According to PBE0-D3(BJ), gaseous Mg(acac)2(AsH3) (acac: acetylacetonato) has a shortest Mg-O distance (centre to ligand) of 1.940 Å, a longest Mg-O distance (centre to ligand) of 1.943 Å, a Mg-As distance (centre to ligand) of 3.837 Å, an intrinsic atomic orbital charge on the central Mg of 1.66 e and a Bader charge on the central Mg of 1.77 e.